[PBE] TaNbRu2 (space group #123): density of states within about 0.2 eV of the Fermi energy = 0.876 states/eV per atom